Computed values

crystal; case; method; remark; result
α-cristobalite SiO2(101) with 4.9 single silanols per nm²; band of the rock of CH3 bonded to O (4 modes per cell) at the reacting site after the step O-H* + SiPh(OMe)3 → O-SiPh(OMe)2* + MeOH, 1.6 nm² cell; r2SCAN+rVV10; "such values missed their lab check in r2SCAN+rVV10; the product may have lower forms"; "lowest harmonic frequency in the band 1173 cm⁻¹; harmonic wave number of the uppermost mode in the band 1211 cm⁻¹; harmonic wavenumber for polarization perpendicular to the surface 1175 cm⁻¹; ν̃_harm for in-plane polarised light 1198 cm⁻¹"
clean Si(001)-(2×1) surface; band of the bend of SiH bonded to three Si (2 modes per cell) at the reacting site after the step AsH3(g) → AsH2* + H* (at the two atoms of one dimer (bare Si and bare Si)), simulation cell of 2.4 nm²; r2SCAN+rVV10; the product may have lower forms; "lowest harmonic frequency in the band 615 cm⁻¹; harmonic wave number of the uppermost mode in the band 623 cm⁻¹"